First-principles data

- CsO3Br (R3m), (11-20) surface, 6.4 Å film: HISS+SOC ionization potential (IP) 7.90 eV
- ordered Si$_{0.25}$Ge$_{0.75}$ (I$\bar{4}$2d): HSE06 calculated band gap E$_{g}$ 1.08 eV
- Sc$_{3}$Zr (P$\bar{6}$m2), (11$\bar{2}$0) slab, 4.9 Å thick film: r²SCAN+SOC work function 3.10 eV
- AsSn$_{3}$Te$_{2}$ (I4/mmm): LDA VRH shear modulus G 21.92 GPa, Young's modulus E in the Hill approximation 57.81 GPa, C11 88.52 GPa, C12 63.81 GPa, C13 19.52 GPa, C33 99.95 GPa
- Cd3ZnSe2Te2 (R3m), S substituting for Se (site 1 of 2), 1 in 8: r2SCAN a-axis length 4.396 Å, lattice constant c 43.14 Å, ⟨d$_{NN}$⟩ (dopant site, 4-fold coordination) 2.584 Å, relative variation of the volume per atom -0.774 %
- Ge$_{3}$Pt$_{4}$SiY$_{2}$ (P$\bar{4}$m2), neutral H in an interstitial position, 30-site supercell: r2SCAN displacement d$_{max}$ of the most displaced host atom 0.268 Å
- Heusler AlTiZr$_{2}$, (110) slab, 7.2 Å thick film: PBEsol surface energy 1.79 J/m^2
- MoTa$_{3}$ (P4/nmm): r2SCAN a-axis length 3.241 Å, lattice constant c 13.19 Å, density ρ 15.32 g cm⁻³, average nearest-neighbor distance 2.793 Å, minimum nearest-neighbour distance 2.775 Å